Calculations on CuInF6 [P42nm] (element: Li) with derived from the filling of voids (r2SCAN) yield an interstitial lithium storage capacity of 90 mAh/g.